First-principles data

| Crystal | Case | Method | Remark | Initial-state O 1s core-level binding energy shift relative to the O average in the defect-free film [eV] | Initial-state ΔBE(O 1s) vs. the same atom without the defect [eV] |
|---|---|---|---|---|---|
| amorphous InGaZnO4 (cooled at 270 K/ps) | O atom (bonded to 2 In and 1 Zn; 3.43 Å from the defect) at interstitial H (charge -1; as a hydroxyl; nearest metals In at 2.6 Å, In at 2.7 Å, Ga at 2.8 Å, In at 2.8 Å and In at 3.0 Å) | DFT (r2SCAN) | not checked against measurements; a learned potential made the glass; metals trap two of the electrons, and in HSE06 such forms are almost never as stable as charge +1; includes a lasting rearrangement of the glass; without the cell's charged background, about 0.2 eV higher per unit of positive charge; with the core hole its sign may differ | -0.64 | 0.15 |